Si2ON2 (Cmc21), interstitial Al
functional: DD-RSH-CAM
remark: the guest may have taken a host atom's site
nearest-neighbour distance d_NN of Al (neighbour: O), charge 0: 1.71 Å
nearest-neighbour distance d_NN of Al (neighbour: O), charge -1: 1.72 Å

HfZrO4 (Cmmm), Al on Hf's site
functional: r2SCAN
remark: this charge state isn't settled
nearest-neighbour distance d_NN of Al (neighbour: O), charge +2: 1.79 Å
aluminum displacement from the lattice site in the +2 charge state: 0.34 Å
nearest-neighbour distance d_NN of Al (neighbour: O), charge 0: 1.93 Å
aluminum displacement from the lattice site in the 0 charge state: 0.07 Å

rhombohedral BaTiO3 (R3m), aluminum on the titanium site
functional: HSE06
nearest-neighbour distance d_NN of Al (neighbour: O), charge +1: 1.80 Å
aluminum displacement from the lattice site in the +1 charge state: 0.24 Å
nearest-neighbour distance d_NN of Al (neighbour: O), charge -1: 1.93 Å
aluminum displacement from the lattice site in the -1 charge state: 0.05 Å

bixbyite Y2O3, aluminum on the yttrium site, on the 8a site with 6 O neighbours at a mean 2.28 Å
functional: HSE06
remark: this charge state isn't settled
nearest-neighbour distance d_NN of Al (neighbour: O), charge +4: 1.75 Å
aluminum displacement from the lattice site in the +4 charge state: 0.74 Å
nearest-neighbour distance d_NN of Al (neighbour: O), charge +3: 1.76 Å
aluminum displacement from the lattice site in the +3 charge state: 0.65 Å
nearest-neighbour distance d_NN of Al (neighbour: O), charge +2: 1.78 Å
aluminum displacement from the lattice site in the +2 charge state: 0.60 Å

anatase TiO2 (I41/amd), aluminum interstitial
functional: HSE06
nearest-neighbour distance d_NN of Al (neighbour: O), charge +3: 1.81 Å

bixbyite In2O3 (Ia-3), aluminum interstitial
functional: DD-RSH-CAM
nearest-neighbour distance d_NN of Al (neighbour: O), charge +3: 1.71 Å

Dy2O3 (Ia-3), Al on Dy's site, on the 8a site with 6 O neighbours at a mean 2.28 Å
functional: DD-RSH-CAM
remark: this charge state isn't settled
nearest-neighbour distance d_NN of Al (neighbour: O), charge +4: 1.72 Å
aluminum displacement from the lattice site in the +4 charge state: 0.77 Å
nearest-neighbour distance d_NN of Al (neighbour: O), charge +3: 1.75 Å
aluminum displacement from the lattice site in the +3 charge state: 0.62 Å
nearest-neighbour distance d_NN of Al (neighbour: O), charge +2: 1.81 Å
aluminum displacement from the lattice site in the +2 charge state: 0.35 Å

β-Ga2O3 (C2/m), Al on Ga's site, on the 4i site with 4 O neighbours at a mean 1.85 Å
functional: r2SCAN
nearest-neighbour distance d_NN of Al (neighbour: O), charge 0: 1.77 Å
aluminum displacement from the lattice site in the 0 charge state: 0.01 Å